PET-OMat-S+D3(BJ) (machine-learned potential) run on BeZn2S2Se [P3m1, #156] finished: bulk modulus = 75 GPa
PET-OMat-S (machine-learned potential) run on Co5Ag6Al [P3m1, #156] finished: elastic constant C44 = 27.15 GPa, Poisson's ratio (Hill average) = 0.363, longitudinal speed of sound in a polycrystal = 4.235 km/s, transverse speed of sound in a polycrystal = 1.963 km/s, elastic Debye temperature = 267.7 K
DFT-LDA run on Hf4CdSnC2 [P-6m2] finished: density = 12.08 g/cm³, mean distance to the nearest neighbour = 2.443 Å, lattice constant a = 3.261 Å, lattice constant c = 14.47 Å, mean distance from the Hf site to its 3 nearest neighbours = 2.239 Å
optB88-vdW run on Hf2SiGe [C2/m, #12] finished: energy of formation = -0.4 eV per atom
TPSS run on MgCdW2O8 [P2, #3] (remark: doubtful: it includes the strain energy of another functional's geometry) finished: energy of formation = -2.1 eV per atom
DFT (PBEsol) run on α-WSi2, -3.6% biaxial strain in (001), no Poisson relaxation (remark: doubtful: differences from other cells or methods may come from unequal k-meshes, smearings or other settings) finished: lowest optical phonon at the zone centre (negative if imaginary) = 308.3 cm⁻¹
DFT (PBE) run on Y10Ge3Si3 [P-62m, #189] (remark: doubtful: the average over energy may be far from the value at the Fermi level itself, and can even change the other way) finished: density of states within about 0.4 eV of the Fermi level = 0.643 states/eV per atom
PBE0@PBE run on Mg2ZnO3 [P-3m1, #164], under biaxial strain of -2.4% in the (0001) plane finished: calculated band gap = 5.8 eV
r2SCAN meta-GGA run on wurtzite ZnS finished: calculated smallest direct gap = 2.793 eV [measured: band gap = 3.91 eV (2H, 2 K, gap at Gamma)]
DFT (PBEsol) run on Co6HgSn [R-3m, #166] finished: density of states within about 0.2 eV of the Fermi level = 1.436 states/eV per atom, spin polarisation near the Fermi level = -70.63 %, largest spin moment on one atom = 1.716 μB
DFT (PBEsol) run on InCl [Cmcm, #63] (remark: doubtful) finished: mean electronic relative permittivity = 7.326, long-wavelength refractive index (mean over directions) = 2.707
r2SCAN meta-GGA run on KBiRu2O6 [Imm2, #44], -3% axial strain in the [001] direction finished: density of states within about 0.2 eV of the Fermi level = 0.273 states/eV per atom, spin polarisation near the Fermi level = -98.99 %, largest spin moment on one atom = 1.396 μB, energy relative to the unstrained cell = 5.872 meV/atom, uniaxial stress, positive in tension = -5.062 GPa